AlZn2Zr5 (I4/mmm) / PBEsol / lowest optical phonon frequency at Γ (imaginary shown as negative) 108.4 cm^-1
CoAg6Cu5 (Immm) / PET-OMat-S (machine-learned potential) / lowest optical phonon frequency at Γ (imaginary shown as negative) 65.63 cm^-1
AgLaSe (P4/nmm) / PET-MAD-S 1.6 (machine-learned potential) / lowest optical phonon frequency at Γ (imaginary shown as negative) 27.53 cm^-1
dicadmium stannate (Fddd) / SG4 / lowest optical phonon frequency at Γ (imaginary shown as negative) 51.14 cm^-1
Zn2Nb3 (I4/mmm) / PBEsol / lowest optical phonon frequency at Γ (imaginary shown as negative) 81.35 cm^-1
BiTh (P6_3/mmc) / HSE06 / lowest optical phonon frequency at Γ (imaginary shown as negative) 82.13 cm^-1
PdTi6Se2 (P-62m) / HSE06 / lowest optical phonon frequency at Γ (imaginary shown as negative) 129.5 cm^-1
Al3In4AgBa2 (P-4m2) / PET-OMat-S (machine-learned potential) / lowest optical phonon frequency at Γ (imaginary shown as negative) 18.78 cm^-1